DFT results

Br6 K1 Mn1 Pb1 (#163); HSE06; theoretical Eg: 0.57 eV
C1 Na1 Np1 O5 (#31); HSE06; theoretical Eg: 3.98 eV
Ge2 K3 O8 U1 (#164); HSE06; theoretical Eg: 3.84 eV
Ac1 Bi1 H1 Li1 (#156); HSE06; theoretical Eg: 1.75 eV